Ba2H3PO4(HPO3)2 (P1) | HSE06 | computed band gap: 7.3 eV
FeSbO4 (I41md) | HSE06 | computed band gap: 2.8 eV
ferroelectric Sn2P2S6 | HSE06 | computed band gap: 3.0 eV
K2NaVO4 (C2/m) | HSE06 | computed band gap: 5.5 eV